Calculated properties

## layer of Al₃InAs₂Sb₂ on +0%-strained GaSb, starting with the cation plane
VASP (LAK) results
remark: positive if it keeps its carrier in the second material
valence band offset: 0.521 eV
conduction band offset: -0.0412 eV

## Au1 Be1(110) surface [No. 221]
PBE results
surface energy: 1.01 J/m²

## milotaite (PdSbSe), (100) facet
r²SCAN+rVV10 results
surface energy: 0.68 J/m²

## Bi1 Cl6 Tl1 [No. 12]
r2SCAN results
electronic permittivity by r2SCAN: 4.14